DFT results

Ir2Pt (space group Cmcm), (010) surface, 11.6 Å film by DFT (PBEsol) → work function 5.74 eV
KRh2P2 (space group #139), (100) surface plane, 3.9-Å-thick slab by HSE06 hybrid DFT (remark: doubtful) → work function 4.24 eV
PdGeS3, Au at the Pd position in a sheet, 1/4 substitution by DFT-LDA (remark: doubtful) → work function 5.15 eV
Y3PSe2, (10-10)-cut slab, t_film ≈ 14 Å, surface ∥ parent {211}_cubic, outermost Y → Sc by r2SCAN meta-GGA → work function 3.63 eV
BaYPd2Ga2 (space group #164), (11-20) surface plane, 6.8-Å-thick slab by r2SCAN meta-GGA → work function 3.15 eV
ZnInGa (space group #12), (001) surface plane, 6.0-Å-thick slab by HSE06 hybrid DFT → work function 4.20 eV
GaAlGe (space group F-43m), (110) surface, 8.8 Å film by DFT-LDA → work function 4.56 eV
CoAu3Al6 (space group P3m1), (11-20) surface, 8.5 Å film by BEEF-vdW → work function 4.76 eV
Hf2NiAsP (space group #194), (10-10) surface plane, 6.5-Å-thick slab by HISS → work function 4.02 eV
MgHfBi, (100)-cut slab, ~11 Å slab cut parallel to {110} of the tetragonal parent structure, with Cd occupying the outermost Mg sites by DFT-LDA → work function 4.07 eV
trinickel silicide (space group #139), (100) surface plane, 5.2-Å-thick slab by HSE06 hybrid DFT → work function 4.80 eV
Mg3PdAl3Ge2 (space group P-62m), (10-10) surface, 17.5 Å film by MS-PBEl → work function 3.79 eV
Sc3Rh4Cu (space group #166), (10-10) surface plane, 6.4-Å-thick slab by HSE06 hybrid DFT → work function 3.82 eV
ZrIn2 (space group #141), (001) surface plane, 6.8-Å-thick slab by MVS → work function 4.01 eV
TaCo4Al5 (space group P4/mmm), (110) surface, 4.0 Å film by DFT (PBEsol) → work function 4.67 eV
Mg3RhCu2In3, (10-10) film, about 13 Å thick (on the ordered crystal's own axes), with Ga for the outermost In by r2SCAN meta-GGA → work function 3.91 eV
MoCo3Ni4 (space group #139), (100) surface plane, 6.9-Å-thick slab by HISS (remark: doubtful) → work function 4.08 eV
Zr3Ag5, (110)-cut slab, about 7 Å thick, with zinc in place of the outermost silver by optB88-vdW → work function 3.35 eV
Ir2Sn3 (space group #15), (010) surface plane, 12.0-Å-thick slab by HSE06 hybrid DFT → work function 4.25 eV
ZnIn8 (space group #139), (101) surface plane, 8.2-Å-thick slab by DFT-LDA → work function 4.16 eV
Ta10Nb (space group #12), (001) surface plane, 7.1-Å-thick slab by HSE06 hybrid DFT → work function 3.80 eV
LuFe4Ge2 (space group P42/mnm), (100) surface, 10.5 Å film by HSE12 (remark: doubtful) → work function 4.53 eV
LaPdPb (space group P-62m), (10-10) surface, 20.1 Å film by HSE06 hybrid DFT → work function 2.87 eV
Ru2CuAl3 (space group P4/mmm), (110) surface, 8.6 Å film by r2SCAN meta-GGA → work function 4.77 eV
Y4SiGeS2 (space group #119), (100) surface plane, 11.3-Å-thick slab by r2SCAN meta-GGA → work function 3.72 eV
iridium, (0001)-cut slab, about 13 Å thick, with platinum in place of the outermost iridium by HSE06 hybrid DFT → work function 5.64 eV
NbAu4, (0001)-cut slab, t_film ≈ 12 Å, surface ∥ parent {111}_cubic by DFT (PBEsol) → work function 5.08 eV
Ir2CoZn (space group #119), (100) surface plane, 9.2-Å-thick slab by HSE06 hybrid DFT → work function 4.92 eV
NiAl3 (space group Pnma), (001) surface, 12.0 Å film by BEEF-vdW → work function 4.37 eV
tin ditelluride (space group #164), (10-11) surface plane, 9.3-Å-thick slab by optB86b-vdW → work function 4.93 eV
VMnRuZn (space group #216), (110) surface plane, 8.3-Å-thick slab by r2SCAN+rVV10 (remark: doubtful) → work function 4.78 eV
Ni6SbTe2 (space group I4mm), (100) surface, 7.5 Å film by HSE12 → work function 4.70 eV